Calculated properties

At the ωB97M-V//ωB97X-D3(BJ) level, gaseous SiCl2(NHMe2) (name: dichloro(dimethylamine)silicon) shows a Si 3p component of the MO hosting the attached electron after dissociation of the anion of 88 %, a Cl 3p component of the MO hosting the attached electron after dissociation of the anion of 8 % and a r_rms of the excess-electron orbital (fragmented anion) of 1.9 angstrom.

According to ωB97M-V//ωB97X-D3(BJ), gaseous SiH2(NMe3) (name: dihydrido(trimethylamine)silicon) (remark: the ion is at best metastable) has a Si 3p component of the MO hosting the attached electron after dissociation of the anion of 97 % and a r_rms of the excess-electron orbital (fragmented anion) of 2.1 angstrom.